DFT results

Compound & Space group & Case & Functional & Remark & Result \\
\hline
BaNiO3 & P63mc & - & mTASK & - & calculated widest gap near the Fermi level 1.953 eV; calculated gap between filled and empty levels 1.953 eV \\
In$_{4}$PAsSb$_{2}$ & P-4m2, tetragonal & neutral P monovacancy, 32-atom simulation cell & HSE06 & - & calculated widest gap near the Fermi level 0.248 eV; calculated gap between filled and empty levels 0.000 eV \\
Sc$_{2}$Bi$_{3}$SbTe$_{9}$ & P1, triclinic & neutral Te monovacancy (site 4 of 9), 30-atom simulation cell & r²SCANh & - & calculated widest gap near the Fermi level 0.877 eV; calculated gap between filled and empty levels 0.877 eV \\
Cs4KLiFe2F12 & R-3m & Pb substituting for Fe, 1 in 4 & HSE06 & doubtful & calculated widest gap near the Fermi level 2.046 eV \\
InTaO$_{4}$ (indium orthotantalate) & Pnc2, orthorhombic & neutral interstitial O, 24-atom simulation cell & LDA & - & calculated widest gap near the Fermi level 3.004 eV; calculated gap between filled and empty levels 3.004 eV \\
ZnAlAsSe & R3m, rhombohedral & substitutional Sb on the Se site, 1 out of 7 & PBE0 & doubtful: a missing or small moment may come from starting with too little spin, or none & calculated widest gap near the Fermi level 2.429 eV; net spin moment of the cell 0.000 μB; largest spin moment on one atom 0.000 μB \\
ZrSn$_{4}$S$_{2}$Se$_{8}$ & P3m1, trigonal & neutral Se antisite on the Sn site (site 1 of 4), 45-atom simulation cell & HISS & - & calculated widest gap near the Fermi level 1.194 eV; calculated gap between filled and empty levels 1.194 eV \\
Cu$_{2}$HgSiSeTe$_{3}$ & Cm, monoclinic & substitutional In on the Hg site, 1 out of 4 & HSE06 & - & calculated widest gap near the Fermi level 0.290 eV; calculated gap between filled and empty levels 0.000 eV \\